Calculations on orthorhombic Fr4CuBr3 (#65) with r2SCAN yield a theoretical band gap Eg of 2.4 eV.
Calculations on rhombohedral Li4BaSb2 (#166) with HSE06 yield a theoretical band gap Eg of 1.0 eV.
Calculations on trigonal Cd3SSeTe (#156) with HSE06 yield a theoretical band gap Eg of 0.0 eV.
With HSEsol, we obtain for CrHfAs2 (P-3m1) (+1% biaxial strain in the (0001) plane) a theoretical band gap Eg of 0.0 eV.